| crystal | symmetry | system | method | remark | top zone-centre optical mode [1/cm] |
|---|---|---|---|---|---|
| Heusler ScNi2Sn | Fm-3m | - | DFT-PBEsol | without LO-TO splitting | 248 |
| B2 AlNi | - | - | DFT-PBE | without LO-TO splitting | 290 |
| ordered In0.5Al0.5P0.5Sb0.5 | P3m1, no. 156 | - | PET-OMAD-S (machine-learned potential) | without LO-TO splitting | 400 |
| tungsten molybdenum carbide WMoC | P3m1, no. 156 | - | DFT-PBEsol | without LO-TO splitting | 636 |
| intermetallic HfIr3 | Pm-3m, no. 221 | - | DFT-r2SCAN | without LO-TO splitting | 175 |
| β-AlCo | - | at p = 12 GPa | DFT-PBE | without LO-TO splitting | 363 |
| BaGeHSc | P-6m2, no. 187 | - | PET-MAD-S 1.6 (machine-learned potential) | without LO-TO splitting | 829 |
| intermetallic NbRuCo2 | P4/mmm, no. 123 | - | DFT-r2SCAN | without LO-TO splitting | 237 |
| WC-type HfS | - | - | PET-OMAD-S (machine-learned potential) | without LO-TO splitting | 323 |